DFT results

monoclinic In2Sb2S3Te3 (P2/m, No. 10), +1.2% shear strain between [100] and [010] by rev-vdW-DF2 -> density of states within about 0.2 eV of the Fermi level 0.229 states/eV per atom, energy relative to the unstrained cell 0.304 meV/atom, shear stress 0.293 GPa
tetragonal MgV4Co5 (P4/mmm, No. 123) by r2SCAN -> density of states within about 0.2 eV of the Fermi level 0.489 states/eV per atom, spin polarisation near the Fermi level 76.44 %, largest spin moment on one atom 1.511 μB
tetragonal NbRu2Cu (P4/mmm, No. 123), on the lattice of NbRu2Pt by LDA -> density of states within about 0.2 eV of the Fermi level 1.102 states/eV per atom, mean Fermi velocity 3.093 10⁵ m/s
monoclinic SnMoS2Se2 (Pm, No. 6) by LDA -> density of states within about 0.2 eV of the Fermi level 0.349 states/eV per atom